DFT (r2SCAN) run on Ta6Nb3Zn [#11] finished: resistivity–mean free path product along the worst axis = 16.7 ×10⁻¹⁶ Ω m²